crystal & space group & case & functional & remark & result \\
\hline
Cr5Ir & P4/mmm & - & r2SCAN & doubtful & lattice parameter a 2.955 Å; c-axis length 9.044 Å \\
W$_{4}$Rh$_{5}$Zn & P4/mmm & (101) surface, 10.9-Å-thick slab & r²SCAN+SOC & - & workfunction 4.27 eV \\
CsRbOsO$_{4}$ & I$\bar{4}$ & (100) surface, 16.6-Å-thick slab & r2SCAN & - & electron affinity 3.26 eV \\
Ni$_{2}$AuIn & P4/mmm & substitutional Ag impurity at the Au site ($\mathrm{Ag_{Au}}$), 1/8 substitution & LDA & doubtful: it includes the strain energy of another functional's geometry & substitution energy 0.45 eV \\